First-principles data

At the r²SCAN level, 2H-LiNbS2 shows a formation energy of -1.51 eV per atom.
According to r²SCAN, Cu2BeZn in P4/mmm has a formation energy of -0.11 eV per atom.
At the r²SCAN level, Mn2Rh4AlSi in P4/mmm shows a formation energy of -0.83 eV per atom.
At the r²SCAN level, NaMn2TlAs2 in P4/nmm shows a formation energy of -0.49 eV per atom.